Calculated properties

Calculations on an In atom (neighbours O at 2.11, 2.14, 2.14, 2.20 and 2.22 Å; nearest metal Zn at 2.99 Å; 5.42 Å from the defect) at an O vacancy (charge +1; the missing O was bonded to 1 In, 1 Ga and 2 Zn; nearest metals Zn at 1.9 Å, Ga at 2.0 Å, In at 2.5 Å, Zn at 2.9 Å and Ga at 3.7 Å) in non-crystalline InGaZnO₄ formed by cooling at 3 kelvin per picosecond with LAK on r2SCAN geometries (remark: not checked against measurements; a learned potential made the glass; the isotropic part lacks core polarization; this form is never the stable one in HSE06) yield an isotropic ¹¹⁵In hyperfine coupling of 82.0 MHz, a principal ¹¹⁵In hyperfine value (smallest in size) of 80.0 MHz, a principal ¹¹⁵In hyperfine value (middle in size) of 80.0 MHz and a principal ¹¹⁵In hyperfine value (largest in size) of 86.0 MHz.